Calculated properties

IrBaSi in Cmce, no. 64
functional: r2SCAN meta-GGA
iridium electric field gradient (V_zz): 29.5 ×10²¹ V/m²
η_Q(Ir): 0.71

Zn7PtSr2 in P-4m2, no. 115
functional: r2SCAN meta-GGA
platinum electric field gradient (V_zz): 3.48 ×10²¹ V/m²
η_Q(Pt): 0.00